Simulation summary

We ran MACE-MPA-0 (machine-learned potential) on SnPbAg in Fmmm, no. 69 and found that its E$_{form}$ is 0.02 eV/atom.
We ran PBEsol on V$_3$MoS$_8$ in C2/m, no. 12 and found that its E$_{form}$ is -0.82 eV/atom.